Calculated properties

rigid-ion Morse (force field) run on orthorhombic ZrSiO4 [Cmmm] finished: modulus of rigidity (Hill average) = 117.4 GPa, VRH Young's modulus = 309.8 GPa; vs measured: ZrSiO4 (phase not stated): shear modulus = 109 GPa (isotropic average); ZrSiO4 (zircon, I41/amd): Young's modulus = 165 GPa (ceramic, 298 K)
PET-OMat-S (machine-learned potential) run on monoclinic SnGe4C [Cm] finished: modulus of rigidity (Hill average) = 37.45 GPa, VRH Young's modulus = 93.69 GPa, polycrystalline Poisson's ratio ν (Hill average) = 0.251, empirical Vickers hardness estimate = 5.654 GPa, longitudinal wave velocity of the polycrystalline aggregate = 4.563 km/s, transverse sound velocity v_t of the polycrystalline aggregate = 2.631 km/s
PET-OMat-S+D3(BJ) (machine-learned potential) run on monoclinic In6Se3Te2S [Cm] finished: modulus of rigidity (Hill average) = 13.17 GPa, VRH Young's modulus = 33.74 GPa, max. Γ phonon freq. (computed cell) = 269.4 cm⁻¹, energy of mixing ΔE_mix (reference states: In2SeS and In2SeTe, both in space group R3m) = -5.016 meV atom⁻¹
MACE-MPA-0 (machine-learned potential) run on orthorhombic ordered ZnSe0.25Te0.75 [Amm2] finished: modulus of rigidity (Hill average) = 21.20 GPa, VRH Young's modulus = 55.33 GPa, polycrystalline Poisson's ratio ν (Hill average) = 0.305
MACE-MPA-0+D3(BJ) (machine-learned potential) run on triclinic ordered Sn0.5Si0.25Ge0.25O2 [P1] finished: modulus of rigidity (Hill average) = 23.30 GPa, VRH Young's modulus = 53.64 GPa, max. Γ phonon freq. (computed cell) = 969.9 cm⁻¹, polycrystalline Poisson's ratio ν (Hill average) = 0.151, longitudinal wave velocity of the polycrystalline aggregate = 3.623 km/s, transverse sound velocity v_t of the polycrystalline aggregate = 2.322 km/s
PET-MAD-S 1.6 (machine-learned potential) run on triclinic ordered CaHf0.25Zr0.75Te3 [P-1] finished: modulus of rigidity (Hill average) = 21.83 GPa, VRH Young's modulus = 56.25 GPa, max. Γ phonon freq. (computed cell) = 212.6 cm⁻¹, energy of mixing ΔE_mix (reference states: CaHfTe3 and CaZrTe3, both in space group Pnma) = -0.342 meV atom⁻¹
DFT (PBE) run on tetragonal ordered PbSe0.5S0.5 [P4/mmm] finished: modulus of rigidity (Hill average) = 27.89 GPa, VRH Young's modulus = 70.38 GPa, energy of mixing ΔE_mix (reference states: PbS and PbSe, both in space group Fm-3m) = 12.82 meV atom⁻¹, polycrystalline Poisson's ratio ν (Hill average) = 0.262, longitudinal wave velocity of the polycrystalline aggregate = 3.370 km/s, transverse sound velocity v_t of the polycrystalline aggregate = 1.915 km/s
PET-OMat-S+D3(BJ) (machine-learned potential) run on monoclinic Se [C2] finished: modulus of rigidity (Hill average) = 14.99 GPa, VRH Young's modulus = 37.54 GPa, polycrystalline Poisson's ratio ν (Hill average) = 0.252; vs measured: Se (amorphous): Young's modulus = 10.21 GPa (derived from measured elastic constants), Poisson's ratio = 0.331 (298 K); Se (gray, P3121): shear modulus = 6.46 GPa